Simulation summary

Crystal  Space group  Theory  Result
Ag$_{2}$PdAlF$_{6}$  P-1, #2  r²SCAN shifted to the HSE06 gap  RI at 589 nm (vibration direction 46° from b) 1.77; RI at 589 nm (vibration direction 43° from a) 1.83; principal refractive index at 589 nm (axis inclined 10° to c) 2.13
Rb3MnO3  P21/c  r²SCAN+U shifted to the HSE06 gap  RI at 589 nm (vibration direction 40° from a) 1.74; refractive index n$_{b}$ at 589 nm 1.87; principal refractive index at 589 nm (axis inclined 49° to c) 1.91
C$_{5}$H$_{9}$N$_{5}$S  P2$_{1}$/c, #14  r²SCAN+rVV10 shifted to the HSE06 gap  refractive index n$_{b}$ at 589 nm 1.80; refractive index along the c axis at 589 nm 1.81; refractive index at 589 nm normal to the bc plane 2.04
Na$_{2}$ZnGaF$_{8}$  Cmmm, #65  r²SCAN shifted to the HSE06 gap  refractive index n$_{a}$ at 589 nm 2.04; refractive index n$_{b}$ at 589 nm 1.49; refractive index along the c axis at 589 nm 1.94
LaSmNI$_{2}$Br  C2/m, #12  r²SCAN+rVV10 shifted to the HSE06 gap  RI at 589 nm (vibration direction 6° from a) 2.29; refractive index n$_{b}$ at 589 nm 2.31; index of refraction at 589 nm almost perpendicular to the ab-plane 2.39
KLiSnSe$_{2}$  C2/m, #12  r²SCAN+rVV10 shifted to the HSE06 gap  RI at 589 nm (vibration direction 8° from a) 2.47; refractive index n$_{b}$ at 589 nm 2.67; index of refraction at 589 nm almost perpendicular to the ab-plane 2.95
C$_{25}$H$_{35}$NO$_{4}$  P1, #1  r²SCAN+rVV10 shifted to the HSE06 gap  RI at 589 nm (vibration direction 19° from a) 1.61; principal refractive index at 589 nm (axis inclined 32° to c) 1.67; RI at 589 nm (vibration direction 37° from b) 1.78
Na(O2)2  P4/mbm  r²SCAN shifted to the HSE06 gap  n$_{⊥c}$ (λ = 589 nm) 2.38; refractive index along the c axis at 589 nm 1.85
Na$_{2}$InMoF$_{8}$  Cmmm, #65  r²SCAN+U shifted to the HSE06 gap  refractive index n$_{a}$ at 589 nm 1.52; refractive index n$_{b}$ at 589 nm 1.47; refractive index along the c axis at 589 nm 1.52
Na$_{2}$InAcF$_{8}$  P2/m, #10  r²SCAN shifted to the HSE06 gap  principal refractive index at 589 nm (axis inclined 22° to c) 1.47; refractive index n$_{b}$ at 589 nm 1.49; RI at 589 nm (vibration direction 24° from a) 1.49
Li$_{2}$SrSiSe$_{4}$  I-42m, #121  r²SCAN shifted to the HSE06 gap  n$_{⊥c}$ (λ = 589 nm) 2.36; refractive index along the c axis at 589 nm 2.33
GdVO$_{3}$  P-1, #2  r²SCAN+U shifted to the HSE06 gap  principal refractive index at 589 nm (axis inclined 66° to c) 2.08; RI at 589 nm (vibration direction 28° from a) 2.19; RI at 589 nm (vibration direction 24° from b) 2.21